Calculated properties

Within vdW-DF2, NiFe2P (space group #1) is found to have a DOS within ~0.4 eV of EF of 0.840 states/eV per atom, a spin polarization near the Fermi level of -22.53 % and a largest on-site spin moment of 2.168 Bohr magnetons. Within DFT (PBEsol), Co12W2NbTa (space group #42) is found to have an enthalpy of formation of -0.1 eV per atom. Within hybrid DFT (HSE06), Hg substituting for Cd (site 1 of 8) in Cd4S3Se (space group R3m) (1 in 24) is found to have an a-axis lattice constant of 4.206 angstrom, a unit-cell parameter c of 82.53 angstrom, a mean dopant-site bond length (CN = 4) of 2.575 angstrom and a change in cell volume per atom of 0.076 %. ScInSe2 (space group R-3m) was studied in DFT (PBEsol) (remark: doubtful: the gap is so narrow that the bands may be crossed or inverted), where its theoretical smallest direct gap equals 0.753 eV. Within rVV10, P substituting for Mo in MoO3-II (space group P21/m) (1 in 8) is found to have a net spin magnetization integrated over the cell of 1 Bohr magnetons and a largest on-site spin moment of 0.474 Bohr magnetons. Within DFT (PBEsol), InCuAu (space group #107) is found to have a DOS within ~0.2 eV of EF of 0.290 states/eV per atom and a Fermi velocity averaged over the Fermi surface of 11.14 10⁵ m/s. Within hybrid DFT (HSE06), the (11-20) surface of Li4SrAs2 (space group R-3m) (8.7 Å film) is found to have a surface energy per unit area of 0.8 J/m². Within optB88-vdW, ruthenium substituting for magnesium (Ru_Mg) in spinel V2MgO4 (space group #227) (1 in 4) (remark: not the ground state; doubtful) is found to have a DOS within ~0.4 eV of EF of 0.696 states/eV per atom, a spin polarization near the Fermi level of 72.94 %, a net spin magnetization integrated over the cell of 11.65 Bohr magnetons and a largest on-site spin moment of 2.271 Bohr magnetons. A (11-20)-oriented film of Ag2LaCa2Ge2 (about 11 Å thick (on the ordered crystal's own axes), with Cu for the outermost Ag) was studied in vdW-DF-cx, where its theoretical band gap equals 0.0 eV. A neutral Si-on-Fe antisite in FeCo3Si4 (space group R3) (32-atom cell) was studied in PBEsol+DMFT, where its maximum dynamically screened moment of a d shell in the paramagnetic state equals 0.125 Bohr magnetons and its highest instantaneous on-site magnetic moment of the d electrons equals 1.589 Bohr magnetons. Manganese substituting for vanadium (Mn_V) in orthorhombic V2O5 (space group #59) (6.25% Mn) was studied in DFT (r2SCAN), where its a-axis lattice constant equals 3.555 angstrom, its cell length b equals 11.43 angstrom, its unit-cell parameter c equals 4.395 angstrom, its mean dopant-site bond length (CN = 5) equals 1.788 angstrom and its change in cell volume per atom equals 0.144 %. Within DFT (PBEsol), InBr2(001) (space group #52) (15.5 Å film) is found to have a surface energy per unit area of 0.0 J/m². The (110) surface of MgPdAu6 (space group Fmmm) (9.3 Å film) was studied in hybrid DFT (HSE06) (remark: doubtful: it includes the strain energy of another functional's geometry), where its surface energy per unit area equals 0.9 J/m². cubic Mg2Si(111) (7.3 Å film) was studied in r²SCAN+rVV10, where its surface energy per unit area equals 0.8 J/m². The (110) surface of Zn2OSe (space group I-42d) (7.2 Å film) was studied in HSE12, where its theoretical band gap equals 2.8 eV. Sc5Te8 (space group #12) was studied in OFR2, where its DOS within ~0.4 eV of EF equals 0.303 states/eV per atom.